We ran M06-SX on LiScSnPbO$_{6}$ (No. 146) (remark: doubtful: it includes the strain energy of another functional's geometry) and found that its energy of mixing ΔE$_{mix}$ (reference states: LiScPb$_{2}$O$_{6}$ and LiScSn$_{2}$O$_{6}$, both in space group R3) is 4.595 meV/atom.
When InAl$_{2}$P$_{2}$Sb (No. 156) (+1.2% biaxial strain in the (0001) plane) is calculated with PET-OMAD-S (machine-learned potential), the elastic strain energy is 2.567 meV/atom and the mean biaxial stress (tension positive) is 1.417 GPa.